Simulation summary

Mo2SSe2Te (space group P3m1), +1.5% biaxial strain in the (0001) plane by GW (G0W0@LDA) (remark: doubtful) => computed band gap 0.7 eV
rhombohedral Zn3InAlO6 (space group R3m), under biaxial strain of +1% in the (0001) plane by PET-OMat-S (machine-learned potential) => volume 12 Å³/atom
rhombohedral PbNb2O6 (space group R3), under biaxial strain of -1% in the (0001) plane by HSE06@PBE => computed smallest direct gap 4.660 eV
B2 RhAl by GGA-PBEsol => bulk modulus 213 GPa